Crystal & System & Theory & Magnetization integrated over the atomic spheres of the F at 5.75 fs [μ_B] & Magnetization integrated over the atomic spheres of the F at 12.21 fs [μ_B] & Magnetization integrated over the atomic spheres of the F at 18.4 fs [μ_B] & Magnetization integrated over the atomic spheres of the F at 27.13 fs [μ_B] & Magnetization integrated over the atomic spheres of the F at 37.36 fs [μ_B] & Magnetization integrated over the atomic spheres of the F at 50.8 fs [μ_B] \\
\hline
(100)-oriented aluminum with 18.9 × 10¹⁴ fluorine atoms/cm² added to its bare surface & recoil ejection of F from the surface, kick along the outward normal to the F atom, which has 1 F-Al bond to the surface and lies 0.01 Å below the highest atom, 1.27 nm² cell at 0 K, one trajectory after a recoil of 9.075 eV & r²SCAN molecular dynamics & 0.00 & 0.00 & 0.00 & 0.24 & 0.35 & 0.40 \\